Calculated properties

Task: estimate the rVV10 result for TaNbWVS₈ (Pmm2) (remark: doubtful).
Answer: magnetization M 0.2 Bohr magnetons per atom

Task: estimate the hybrid DFT (HSE06) result for the (110) surface of Sc4AgZn5 (P4/mmm) (9.3 Å film).
Answer: work function φ 3.9 eV

Q: What does r2SCAN+rVV10 give for a Ru dopant on a Co site in LaCoC₂ (Amm2) (site fraction 1/8)?
A: The average DOS within approximately ±0.4 eV of the Fermi level is 0.418 states/eV per atom.

Task: estimate the DFT-PBEsol result for ordered Zn₀.₂₅Hg₀.₇₅S₀.₅Te₀.₂₅Se₀.₂₅ (Imm2).
Answer: formation energy -0.3 eV per atom

Task: estimate the r2SCAN+D3(BJ) result for ScAl₅N₆ (10-10) (P31m) (9.6 Å slab).
Answer: surface energy per unit area 2.7 J m-2

Task: estimate the DD-r2SCANH result for a Sr dopant on a K site in CsK₂ScP₂O₈ (P-3m1) (site fraction 1/4) (remark: doubtful).
Answer: net spin magnetic moment per cell 1 μB

Task: estimate the hybrid DFT (HSE06) result for SrTe₂ (100) (I4/mcm) (6.9 Å slab).
Answer: ionization potential 5.7 eV

Q: What does DFT-PBEsol give for a Ta dopant on a Mo site in Zn₂Mo₃O₈ (P6₃mc) (site fraction 1/6) (remark: doubtful: this method may have relaxed the cell to another structure than the given one)?
A: The average DOS within approximately ±0.4 eV of the Fermi level is 0.181 states/eV per atom.

Task: estimate the hybrid DFT (HSE06) result for Sn substituting for Pt in PtSi2 (Pnnm) (1 in 8).
Answer: average DOS within approximately ±0.4 eV of the Fermi level 0.205 states/eV per atom

Q: What does DFT-PBEsol give for the (100) surface of Au3Ag5 (I-4m2) (10.2 Å film)?
A: The surface energy per unit area is 1.1 J m-2.

Q: What does DFT (r2SCAN) give for FeIr₂Rh (I4/mmm)?
A: The average DOS within approximately ±0.2 eV of the Fermi level is 0.741 states/eV per atom, the average vF is 4.392 10⁵ m/s, the spin polarisation of the electronic states near the Fermi level is -11.60 % and the highest spin magnetic moment among all atomic sites is 3.219 μB.

Q: What does hybrid DFT (HSE06) give for ordered MgIn₄.₅Ga₀.₅ (P4/mmm)?
A: The average DOS within approximately ±0.4 eV of the Fermi level is 0.414 states/eV per atom.